DFT results

With r2SCAN meta-GGA, we obtain for Te4Ti (space group P4/mcc, #124) a mean density of states in a window of roughly ±0.4 eV centred on E_F of 0.308 states/eV per atom, a polycrystalline shear modulus in the Voigt-Reuss-Hill approximation of 22.39 GPa, a Young's modulus (Voigt–Reuss–Hill average) of 53.83 GPa, a c11 of 77.82 GPa, a c12 of 17.36 GPa and a c13 of 4.13 GPa.

With mBEEF, we obtain for CaRu3Ta2 (space group P4/mmm, #123) a mean density of states in a window of roughly ±0.4 eV centred on E_F of 0.517 states/eV per atom.

Calculations on iodine at the selenium position (I_{Se}) in Sc2Se (space group P-3m1, #164) (1 out of 9) with r²SCAN+SOC yield a mean density of states in a window of roughly ±0.4 eV centred on E_F of 1.078 states/eV per atom.

With OFR2, we obtain for Zr6ZnSb2 (space group P-62m) a mean density of states in a window of roughly ±0.4 eV centred on E_F of 0.731 states/eV per atom.

With DFT (PBEsol), we obtain for a neutral copper-on-tantalum antisite defect (Cu_{Ta}) in AlCuGaTa (space group Pmmm, #47) (32 atoms per supercell) a mean density of states in a window of roughly ±0.4 eV centred on E_F of 0.295 states/eV per atom.

With r²SCAN+SOC, we obtain for potassium at the barium position (K_{Ba}) (3-fold site) in Ba4O3 (space group R-3m, #166) (1 out of 16) a mean density of states in a window of roughly ±0.4 eV centred on E_F of 0.335 states/eV per atom.

Calculations on a neutral vacancy on the gold sublattice (V_{Au}) (site 2 of 2) in Au3BiSr2 (space group Fmmm, #69) (36 atoms per supercell) with HSE06 hybrid DFT yield a mean density of states in a window of roughly ±0.4 eV centred on E_F of 0.228 states/eV per atom.

Calculations on AlFe26 (space group Fm-3m, #225) with HSE12s yield a mean density of states in a window of roughly ±0.4 eV centred on E_F of 0.476 states/eV per atom, a spin polarisation in the vicinity of the Fermi level of -70.34 % and a largest on-site spin moment of 3.311 μB.

Calculations on Hf5Te4 (space group I4/m, #87) with r²SCAN+SOC yield a mean density of states in a window of roughly ±0.4 eV centred on E_F of 0.552 states/eV per atom.

With r²SCAN+SOC, we obtain for Sc5Te2 (space group Cmcm) a mean density of states in a window of roughly ±0.4 eV centred on E_F of 0.965 states/eV per atom.

Calculations on Mg8Rh3Au (space group C2/m) with r2SCAN meta-GGA yield a mean density of states in a window of roughly ±0.4 eV centred on E_F of 0.332 states/eV per atom and an E_mix (ref. Mg2Rh and Mg2Au, both I4/mmm) of 6.669 meV per atom.

Calculations on a neutral tin-on-arsenic antisite defect (Sn_{As}) in AsSb2Sn3 (space group I4/mmm, #139) (30 atoms per supercell) with HSE06 hybrid DFT yield a mean density of states in a window of roughly ±0.4 eV centred on E_F of 0.390 states/eV per atom.

Calculations on Rh3Ni2 (space group I4/mmm) with DFT (PBEsol) (remark: doubtful: the cells may be in different spin or electronic states, so their differences needn't come from the stated change) yield a mean density of states in a window of roughly ±0.4 eV centred on E_F of 1.707 states/eV per atom.

Calculations on Hf10Ga6N (space group P-31m) with r2SCAN meta-GGA yield a mean density of states in a window of roughly ±0.4 eV centred on E_F of 0.610 states/eV per atom.

With v2-sregTM, we obtain for a neutral Ba vacancy (3-fold site) in Ba9In4N (space group P-1) (28-atom cell) a mean density of states in a window of roughly ±0.4 eV centred on E_F of 1.072 states/eV per atom.

Calculations on CuPdSc2 (space group Fm-3m, #225) with r2SCAN meta-GGA yield a mean density of states in a window of roughly ±0.4 eV centred on E_F of 0.665 states/eV per atom.

Calculations on Ge substituting for Sn in SrAuZn2Sn (space group I4mm) (11.1% Ge) with rev-vdW-DF2 yield a mean density of states in a window of roughly ±0.4 eV centred on E_F of 0.360 states/eV per atom.

Calculations on AuV5 (space group P2/m, #10) with HISS+SOC yield a mean density of states in a window of roughly ±0.4 eV centred on E_F of 0.572 states/eV per atom.

With r²SCAN+rVV10, we obtain for Sn substituting for Ga (next to 6 Ga, 1 Rh, 4 Ru and 3 Sc) in ScRu2RhGa4 (space group R-3m) (1 in 16) a mean density of states in a window of roughly ±0.4 eV centred on E_F of 0.324 states/eV per atom.

Calculations on a neutral Y vacancy (next to 12 Cu, 1 Mg and 3 Y) in MgY3Cu8 (space group Cm) (36-atom cell) with vdW-DF2 yield a mean density of states in a window of roughly ±0.4 eV centred on E_F of 0.628 states/eV per atom.

With LAK, we obtain for CrRh (space group P4/mmm, #123) a mean density of states in a window of roughly ±0.4 eV centred on E_F of 0.913 states/eV per atom.

Calculations on NbPtNi4 (space group F-43m) with r²SCAN+rVV10 yield a mean density of states in a window of roughly ±0.4 eV centred on E_F of 0.834 states/eV per atom.

Calculations on SrPdAg (space group Imma) with r2SCAN meta-GGA yield a mean density of states in a window of roughly ±0.4 eV centred on E_F of 0.323 states/eV per atom, a polycrystalline shear modulus in the Voigt-Reuss-Hill approximation of 26.73 GPa, a Young's modulus (Voigt–Reuss–Hill average) of 71.18 GPa, a VRH Poisson's ratio of 0.332, an isotropic aggregate V_P of 3.717 km s⁻¹ and an aggregate shear-wave velocity V_S of 1.866 km s⁻¹.

With r²SCAN+rVV10, we obtain for IrNbO9W (space group P3, #143) a mean density of states in a window of roughly ±0.4 eV centred on E_F of 0.326 states/eV per atom.

Calculations on Pt substituting for In in PdIn (space group Pm-3m) (1 in 16) with DFT (PBEsol) yield a mean density of states in a window of roughly ±0.4 eV centred on E_F of 0.361 states/eV per atom.

Calculations on a neutral vacancy on the zinc sublattice (V_{Zn}) in CHf2Zn (space group P21/m, #11) (32 atoms per supercell) with DFT (PBEsol) yield a mean density of states in a window of roughly ±0.4 eV centred on E_F of 0.448 states/eV per atom.

With SCAN, we obtain for aluminum at the silicon position (Al_{Si}) in NiSi (space group Pmmn, #59) (dopant: Al, 12.5%) a mean density of states in a window of roughly ±0.4 eV centred on E_F of 0.202 states/eV per atom.

Calculations on Hf substituting for Zr in Zr2Co (space group I4/mcm) (1 in 16) with HSE06 hybrid DFT yield a mean density of states in a window of roughly ±0.4 eV centred on E_F of 0.721 states/eV per atom.

With HISS, we obtain for a neutral Au vacancy (site 2 of 2) in Au2Ag (space group Pnma) (24-atom cell) a mean density of states in a window of roughly ±0.4 eV centred on E_F of 0.212 states/eV per atom.

Calculations on Ir2Zn2B (space group P4/mbm) with HSE06 hybrid DFT yield a mean density of states in a window of roughly ±0.4 eV centred on E_F of 0.262 states/eV per atom.

Calculations on tin at the aluminum position (Sn_{Al}) (12-fold site) in Al6Ir5 (space group C2/m, #12) (1 out of 18) with HSE06 hybrid DFT yield a mean density of states in a window of roughly ±0.4 eV centred on E_F of 0.202 states/eV per atom.

With optB86b-vdW, we obtain for Mo substituting for W (14-fold site) in Ta3W4Cr (space group P4/mmm) (1 in 16) a mean density of states in a window of roughly ±0.4 eV centred on E_F of 0.573 states/eV per atom.